Simulation summary

1. Ni₂Al₃ [P3̄m1], Sᵢ center, S on the Ni site with the host atom pushed off it, p(H₂S) = p(H₂) = 1 bar, assuming no compound formation: RPBE on rescaled r²SCAN geometries (remark: not checked against measurements; the lowest interstitial has a host atom off its site, which may take a high barrier to reach; in the undisturbed crystal it would dissolve less, bind to vacancies more strongly and perhaps move faster) log10 of the equilibrium concentration of dissolved S in atoms per host atom at 100 °C -23.0, log10 of the equilibrium concentration of dissolved S in atoms per host atom at 400 °C -13.7, log10 of the equilibrium concentration of dissolved S in atoms per host atom at 800 °C -9.2